HSE06-D3(BJ)//r2SCAN+rVV10 predicts that the reaction Zr-O-H* + HfCl4 → Zr-O-HfCl3* + HCl (next cycle's ligand exchange; following O-H* + ZrCl4 → O-ZrCl3* + HCl and then O-ZrCl3* + H2O → O-ZrCl2(OH)* + HCl and then O-ZrCl2(OH)* + H2O → O-ZrCl(OH)2* + HCl and then O-ZrCl(OH)2* + H2O → O-Zr(OH)3* + HCl; the grafted Zr is bonded to one O and one OH of the surface) on α-cristobalite SiO2(101) with 4.9 Q3 silanols (single Si-OH) per nm² (surface supercell of 1.63 nm²) (remark: not checked against measurements) has an adsorption energy before reaction (negative if bound) of -2.09 eV, a reaction energy (from the separated reactants to the separated products) of -0.73 eV, a reaction energy (from the separated reactants to the separated products, at the best site found) of -0.79 eV, a reaction energy (from the separated reactants to the adsorbed products, before desorption) of -0.84 eV and a desorption energy of the gaseous product of 0.12 eV.

GGA-PBEsol gives the band of the Si-Cl stretch of Cl bonded to Si (one mode per cell) at the reacting site before the step H(g) + Cl* → HCl(g) (at a surface Si atom) on Cl-covered Si(110) (1.3 nm² cell) (remark: not checked against measurements) an infrared intensity (per cell, field normal to the surface) of 6.0 km/mol.